{"compound": "clean (110) surface of molybdenum", "system": "Mo atom (in MoO2; bonded to 2 O, and to 4 Mo of the surface) of the adsorbed product of the step MoO2Cl* → MoO2* + Cl* (earlier: MoO2Cl2 dissociates at its bond to Cl), adsorbed at an areal density of 0.89/nm²", "method": "RPBE ΔSCF on r2SCAN+rVV10 geometries", "remark": "its lab check passed, but had no case like this; the product may have lower forms; less sure for a transition metal in a compound", "core-level Mo 3d5/2 binding energy (from the Fermi level, calibrated to one measured line) [eV]": 227.89, "core-level Mo 3d5/2 binding-energy shift (relative to the substrate's own line) [eV]": 0.00}